Computed values

With PBEsol, we obtain for a neutral Co vacancy (V_Co) (site 2 of 3) in intermetallic Ru2RhCo3Al6 (space group Pm) (36-site supercell, all Δμ = 0 relative to the elemental phases) a defect formation enthalpy ΔH_f of 1.5 eV. With optPBE-vdW, we obtain for neutral antisite In on the La sublattice (In_La) in intermetallic La2NiIn10 (space group I4/mmm) (26-site supercell, all Δμ = 0 relative to the elemental phases) (remark: doubtful: it includes the strain energy of another functional's geometry) a defect formation enthalpy ΔH_f of 1.8 eV. With SCAN+rVV10, we obtain for a neutral Zn-on-Te antisite (site 5 of 6) in Cd4HgZnTe6 (space group Cm) (36-atom cell, from the pure elements) (remark: doubtful: it includes the strain energy of another functional's geometry) a defect formation enthalpy ΔH_f of 2.6 eV. Calculations on a neutral Ta vacancy in TiTaB3 (space group Cmcm) (50-atom cell, from the pure elements) with optB88-vdW (remark: doubtful: it includes the strain energy of another functional's geometry) yield a defect formation enthalpy ΔH_f of 4.4 eV. Calculations on neutral antisite vanadium on the Ga sublattice in intermetallic VRu2Ga (space group Fm-3m) (32-site supercell, all Δμ = 0 relative to the elemental phases) with r2SCAN+SOC yield a defect formation enthalpy ΔH_f of 0.8 eV. With HSE06, we obtain for a neutral K interstitial in Rb2K2OBr2 (space group I4/mmm) (35-atom cell, from the pure elements) (remark: doubtful: it includes the strain energy of another functional's geometry) a defect formation enthalpy ΔH_f of 1.8 eV. With r2SCAN+SOC, we obtain for a neutral Pt-on-Au antisite (site 1 of 2) in YPtAu2 (space group I-4m2) (36-atom cell, from the pure elements) (remark: doubtful: it includes the strain energy of another functional's geometry) a defect formation enthalpy ΔH_f of -0.5 eV. Calculations on a neutral Mg vacancy (V_Mg) in magnesium yttrium hafnium oxide MgY2HfO6 (space group R3) (40-site supercell, all Δμ = 0 relative to the elemental phases) with HSE06 (remark: doubtful: it includes the strain energy of another functional's geometry) yield a defect formation enthalpy ΔH_f of 9.9 eV.